Simulation summary

rock-salt ZrN (Fm-3m) by r2SCAN meta-GGA => rms group velocity of electrons at the Fermi energy 10.59 10⁵ m/s
Ir$_{2}$P$_{2}$Tm (P4/nmm) by r2SCAN meta-GGA => electron-phonon resistivity at 300 K 42.1 μΩ cm
AsS$_{3}$Sc$_{6}$ (C2/m), (131)-oriented surface by r2SCAN meta-GGA => specific surface energy 0.78 J/m²
BiCsPd (P2$_{1}$/m) by Meep, on r2SCAN+rVV10 => wire-grid PER at 193 nm 10.4 dB, pass-axis transmittance of the wire grid at 193 nm 23 %
BaCuLaTe$_{3}$ (Cmcm) by r2SCAN meta-GGA => enthalpy of formation -1.54 eV atom⁻¹
CuFe$_{3}$Pd$_{4}$ (P4/mmm) by r2SCAN meta-GGA => G 65 GPa, E 174 GPa
GaAl3O6 (R3) by r2SCAN+U => mean atomic volume 8.8 Å³ per atom
Cr$_{4}$Si$_{5}$Zr$_{2}$ (Ibam) by r2SCAN meta-GGA => theoretical E$_{gap}$ 0.00 eV
Li2SnGeS4 (I-42m) by G0W0@r2SCAN => hole complexity factor (G0W0) 2.7, G0W0 hole effective mass along the lightest direction 0.49 m0, hole mass m$_{h}$ at the G_0W_0 level (max. over directions) 1.01 m0, assured Fermi surface complexity factor for holes from G0W0 2.7, assured hole density-of-states effective mass (G0W0) 1.45 m0
InN$_{2}$Zr$_{3}$ (P6$_{3}$/mmc), (20$\bar{2}$1)-oriented surface by r2SCAN meta-GGA => specific surface energy 1.62 J/m²
Si$_{3}$Sr$_{2}$Zn (Fmmm) by r2SCAN meta-GGA => bulk modulus 62 GPa
BeLu$_{2}$O$_{4}$ (Pnma) by HSE06 hybrid DFT => mean free path above which phonons carry half of the heat at 300 K (Boltzmann transport, HSE06) 9.2 nm, average lattice thermal conductivity without isotope scattering at 300 K from the Boltzmann transport equation using HSE06 2.56 W/m·K, four-phonon scattering fraction for heat-carrying phonons at 300 K (BTE, HSE06) 14.2 %